Calculated properties

Within one-shot HSE06 on r2SCAN+rVV10 orbitals and geometries, a t-HfO2 (110) slab in vacuum (P42/nmc, 3 cation layers) (bare slab, Miller indices for a 3.6 × 3.6 × 5.2 Å cell) (remark: not checked against measurements; the film left that phase as it relaxed, and what it became depends on the search) is found to have a slab energy in excess of the bulk crystal divided by the total area of both surfaces of 1.205 J/m2 and an energy measured from that of the bulk P21/c monoclinic structure of 807.2 meV per cation. a free-standing (101) film of 8 cation layers cut from polar orthorhombic (Pca21) ZrO2 (polar axis c, 1×2 cell, with 3 × (F⁻ added on the positive face and O replaced by F on the negative face) per 74 Å² cell) was studied in one-shot HSE06 on r2SCAN+rVV10 orbitals and geometries (remark: not checked against measurements; includes the effect of the field from its faces' net charge), where its slab excess energy over the bulk crystal and isolated HF and H2O at 0 K, divided by the combined area of both faces equals 0.748 J/m2, its relative energy (references: monoclinic P21/c bulk, free HF and free H2O, 0 K) equals 278.9 meV per cation and its reaction energy per pair of surface charges added to the bare film, consuming HF and releasing H2O (negative = favorable) equals -3.184 eV. Within PBEsol on r2SCAN+rVV10 geometries, a Pca2_1 Hf0.5Zr0.5O2 (001) slab in vacuum (6 cation layers) (c is the polar axis, cation planes alternate between Hf and Zr, top and bottom surfaces each gain 1 H2O per cell (26 Å²), face names follow the as-cut polarization) (remark: not checked against measurements; the film left that phase as it relaxed, and what it became depends on the search) is found to have a slab energy in excess of the bulk crystal and free H2O at 0 K, divided by the total area of both surfaces of 0.488 J/m2 and an E_form from bulk monoclinic P21/c and free molecular H2O at 0 K of 190.1 meV per cation.